First-principles data

Task: estimate the GGA-PBEsol result for a substitutional Ge impurity at the As site (site 3 of 5) in Mo<sub>4</sub>P<sub>3</sub>As<sub>5</sub> (Cm) (1 in 15).
Answer: DOS within ~0.4 eV of E<sub>F</sub> 0.328 states/eV per atom